We ran transition-state theory on rev-vdW-DF2//r2SCAN+rVV10 on MoCl5 adsorbed on a full inhibitor layer of (dimethylamino)trimethylsilane (bound by SiMe3(NMe2) → SiC3H9* + C2H6N*; 0.7 per nm²) on dried a-SiO<sub>2</sub> substrate with strained Si exposed at the surface and free OH at 1.4 groups/nm² (in-plane cell area 1.45 nm², pressure of the gas 10 Pa) (remark: not checked against measurements; one patch of a glass that a learned potential made; the slab has a lower form; with estimated vibrations) and found that its log10 of the equilibrium site occupancy (fraction of sites) by the intact molecule at 400 °C, neglecting reactions is -7.3.
When O vacancy in the vicinity of the a-InGa<sub>3</sub>Zn<sub>2</sub>O<sub>8</sub>/a-HfO<sub>2</sub> interface (mixed Ga/In coordination (1 Ga, 3 In), 4.0 Å inside a-InGa<sub>3</sub>Zn<sub>2</sub>O<sub>8</sub> from interface 2) is calculated with TASK (remark: one site in one model; shallow levels aren't counted; includes a wider rearrangement of the stack; a lower structure may be missing), the stable defect charge at E<sub>F</sub> − E<sub>V</sub> = 0, with E<sub>V</sub> that of a-InGa<sub>3</sub>Zn<sub>2</sub>O<sub>8</sub> is 2 e and the stable charge state at the CBM of amorphous InGa<sub>3</sub>Zn<sub>2</sub>O<sub>8</sub> is 0.00 e.
We ran transition-state theory on HSE06-D3(BJ)//r2SCAN+rVV10 on the reaction Ge (second layer) + Si (top layer) → Ge (top layer) + Si (second layer) (direct exchange between the top two layers; the two bonded atoms swap places directly, with no adatom or vacancy to help) on chlorine-passivated silicon (001) 2×1 surface at −1.5% strain parallel to the surface (surface supercell of 2.29 nm²) (remark: not checked against measurements) and found that its log k (base 10, s⁻¹), 400 °C is -13.9, its log k (base 10, s⁻¹), 600 °C is -7.6, its log k (base 10, s⁻¹), 800 °C is -3.6 and its log k (base 10, s⁻¹), 1000 °C is -0.9.
We ran r2SCAN-D4/SMD//B3LYP-D4 on Si–Si bond cleavage in the silicon cluster model Si(SiH<sub>3</sub>)<sub>2</sub>(OH)-SiH<sub>3</sub> by two HF molecules in aqueous solution (reactants plus 3 explicit H2O, preformed etchant complex conc. 1 M, associative mechanism) (remark: this method missed its lab check; the change with temperature is unreliable) and found that its per-bond log10 TST rate (rate in s⁻¹) for 1 M preassociated etchant at T = 80 °C is -4.2.
We ran r2SCAN+rVV10 on a C atom (bonded to 3 H and Si; one of 2 alike) of intact adsorbed SiMe2(NMe2)2 on clean Ru(0001) (areal coverage of 0.99 per square nanometer) and found that its smallest bond length d(C–H) is 1.09 angstrom, its d<sub>max</sub>(C–H) is 1.10 angstrom, its length of the C–Si bond is 1.85 angstrom and its height above the topmost non-hydrogen atom of the adsorbate-free surface is 3.2 angstrom.
When the etch step (*Ge)2GeF2 + HF(g) → (*Ge)GeF3 + *GeH (HF breaking the Ge-Ge back bond; once the site has reacted with 1 F2) on slab of Ge(111) whose top-layer atoms are each capped with one F (in-plane cell area of 1.25 nm²) is calculated with RPBE//r2SCAN+rVV10 (remark: not checked against measurements; an adsorbed atom starts beneath the surface), the reactant adsorption energy (negative if bound) is 0.04 eV.
We ran harmonic transition-state theory on rev-vdW-DF2 on the conversion of the SiI<sub>3</sub>OC(CH<sub>3</sub>)(CHC(CH<sub>3</sub>)(O)) adsorbate to acetylacetonate and SiI<sub>3</sub> adspecies at the Si-terminated (111) face of NiSi<sub>2</sub> (acac: acetylacetonate) (remark: this method missed its lab check on barriers; only an estimate, as no saddle converged) and found that its log10 of the backward rate constant in site⁻¹ s⁻¹ at 300 °C and unit coverages is 3.1 and its log10 of the probability of reaction per surface impingement from the gas at 300 °C is 0.0.
When wurtzite Zn<sub>0.67</sub>Mg<sub>0.33</sub>O with 8.33% Ca on the cation sublattice (no applied stress, one SQS realization with cell contents Zn<sub>28</sub>Mg<sub>16</sub>Ca<sub>4</sub>O<sub>48</sub>) is calculated with r2SCAN+rVV10, the effective coordination number of O is 3.9 and the average first-shell bond length of O is 1.982 angstrom.
We ran optB88-vdW//r2SCAN+rVV10 on MoCl5 adsorbed on a full inhibitor layer of N,N-dimethylaniline (bound by PhNMe2 → C8H10N* + ½ H2; 2.0 per nm²) on clean W(110) (supercell area of 1.48 nm²) (remark: not checked against measurements; the adsorbed precursor is ionized, so this holds only at about one per cell) and found that its ΔE<sub>ads</sub> for the molecularly adsorbed state (negative = stable) is -2.51 eV.
When the etch step (*Si)Si(OH)3 + OH(g) → *Si• + Si(OH)4(g) (OH• breaking the last Si-Si back bond; once the site has reacted with 2 H2O) on Si(111) whose top-layer Si atoms each carry one H (cell area 1.15 nm²) is calculated with r2SCAN+rVV10 (remark: this method missed its lab check on barriers; its electronic state is in doubt; no saddle was found; semilocal DFT tends to lower or remove radicals' barriers), the effective barrier including desorption, defined as the largest rise from any state to a later state is 0.44 eV.
When the decomposition of Al(CH<sub>3</sub>CH(CH<sub>2</sub>)CH<sub>3</sub>)2F* to Al(CH<sub>3</sub>CH(CH<sub>2</sub>)CH<sub>3</sub>)F* and CH<sub>3</sub>CH(CH<sub>2</sub>)CH<sub>3</sub>* on the Al/Rh-terminated (110) surface of RhAl is calculated with r2SCAN+rVV10//rev-vdW-DF2 (remark: this method puts whole depositions too far uphill), the Δ<sub>r</sub>E for separately adsorbed species is -0.03 eV.
When one Ar atom in Si<sub>3</sub>N<sub>4</sub> in the amorphous state (lowest-energy site in one cell, centered 2.69 Å from the nearest atom of the pristine glass, shortest contact Ar–N 2.77 Å) is calculated with r2SCAN on r2SCAN+rVV10 geometries (remark: not checked against measurements; a learned potential made the glass), the incorporation energy relative to the isolated gas species (negative if bound) is 1.26 eV.
We ran scalar-relativistic r2SCAN on a neutral Cl atom interacting with a neutral Sc atom in vacuum (lowest-lying electronic state obtained) and found that its gap from the lowest to the next electron configuration found with the atoms 0.45 Å apart is 1 eV, its gap from the lowest to the next electron configuration found with the atoms 0.5 Å apart is 0.50 eV, its gap from the lowest to the next electron configuration found with the atoms 0.7 Å apart is 0.95 eV, its gap from the lowest to the next electron configuration found with the atoms 0.8 Å apart is 0.53 eV, its gap from the lowest to the next electron configuration found with the atoms 0.9 Å apart is 0.78 eV and its gap from the lowest to the next electron configuration found with the atoms 1.1 Å apart is 0.03 eV.
When the aqueous cleavage of the Si-N bond of Si(OH)3-NHSiH3 (a cluster model of silicon nitride) by water (helped by HF) (3 further explicit waters, etchant at 1 mol/L, associative path) is calculated with PBE0-D3(BJ)/SMD//B3LYP-D4 (remark: this method missed its lab check; the change with temperature is unreliable; ωB97M-V's Si-N barriers are far below those from measured etch rates), the log10 of the per-bond transition state theory rate in s⁻¹ at 80 °C in 1 M etchant is 3.5.
When the gas-phase reaction TiF3Cl → TiF3 + Cl is calculated with PBE0-D3(BJ), the bond dissociation enthalpy (BDE) at 298 K is 391.6 kJ mol⁻¹ and the reaction entropy at 298 K and 1 bar is 137 J/(mol K).
We ran RPBE//rev-vdW-DF2 on the elementary step CH<sub>3</sub>CCHCCH<sub>2</sub>* → CH<sub>2</sub>CCHCCH<sub>2</sub>* + H* at the Al/Sc-terminated (111) surface of Al<sub>3</sub>Sc (remark: not checked against measurements) and found that its Δ<sub>r</sub>E for separately adsorbed species is 0.31 eV.
When a neutral Cd atom interacting with a neutral Ta atom in vacuum (lowest potential curve found, separated-atom asymptote set to zero) is calculated with scalar-relativistic Hartree-Fock (remark: not checked against measurements), the interaction energy at a separation of 0.9 Å is 417.8 eV and the interaction energy at a separation of 1 Å is 259.8 eV.
We ran LAK on r2SCAN geometries on a Ga atom (bonded to 4 O; 3.84 Å from the defect) at an O vacancy (charge 0; the missing O was bonded to 1 In and 2 Ga; nearest metals In at 1.6 Å, Ga at 1.6 Å, Ga at 2.5 Å, Ga at 3.3 Å and Ga at 3.6 Å) in low-density amorphous structure of InGaZnO<sub>4</sub> at 4.75 grams per cubic centimetre (remark: such values missed their lab check; a learned potential made the glass; includes a lasting rearrangement of the glass) and found that its ⁷¹Ga NMR quadrupolar coupling parameter C_Q is -18.6 MHz.
When gaseous GaMe(OAc) (name: (acetato)(methyl)gallium) is calculated with ωB97M-V without VV10//ωB97X-D3(BJ), the μ<sub>tot</sub> is 0.97 D.
We ran ωB97X-D3(BJ) on gaseous GaMe2(dmae)⁺ (doublet, cation of: (2-dimethylaminoethoxo)dimethylgallium) and found that its shortest center-to-ligand Ga-C distance is 1.938 angstrom, its maximum centre-to-ligand Ga–C distance is 2.310 angstrom, its distance between Ga and O is 1.787 angstrom, its distance between Ga and N is 2.040 angstrom, its θ(C–Ga–C) is 101 deg and its smallest C–Ga–N bond angle is 105 deg.
We ran LAK on r2SCAN geometries on an O atom (bonded to 2 In and 2 Zn; 3.40 Å from the defect) at interstitial H (charge +1; as a hydroxyl; nearest metals Zn at 2.4 Å, Zn at 2.4 Å, In at 2.6 Å, Zn at 2.8 Å and Zn at 2.9 Å) in amorphous indium gallium zinc oxide with an atomic ratio of In:Ga:Zn = 3:1:1 (remark: such values missed their lab check; a learned potential made the glass) and found that its ¹⁷O quadrupole coupling C_Q (eQV_zz/h) is 4.63 MHz.
When grain-boundary Zr in bcc Mo, S3 (111)[1-10] symmetric tilt boundary (on a Mo site at a distance of 3.8 Å from the grain boundary plane, 1 solute atom per 0.69 nm² of boundary) is calculated with r2SCAN meta-GGA (remark: this method missed its lab check), the solute segregation energy, referenced to a substitutional site in bulk Mo (negative values favour segregation) is 0.19 eV.
When an Au atom occupying a Si lattice site in zircon-type ZrSiO<sub>4</sub> is calculated with DD-RSH-CAM, the zero-phonon line (ZPL) for hole capture at q = -2 is 4.12 eV, the lattice relaxation energy for hole capture by the -2 charge state is 1.09 eV, the average phonon energy for hole capture in charge state -2 is 71 meV, the classical NMP hole-capture barrier (initial charge state -2) is 2.11 eV, the luminescence band maximum for radiative capture of a hole by the defect with charge -2 is 3.03 eV and the 300 K emission peak width (FWHM) for capture of a VBM hole by the -2 charge state is 0.70 eV.
We ran DD-r2SCAN on Mn on La's site in hexagonal La2O3 [P-3m1] (net spin 2 μB at charge +2 and 3 μB at charge +1) (remark: one charge is never the lowest (negative U); the host also self-traps holes; from an extrapolated curve; such barriers missed their lab check, and real ones can be far lower) and found that its ΔE<sub>b</sub> for hole capture, q = +1 (classical, from potential energy curves along the configuration coordinate) is 0.02 eV.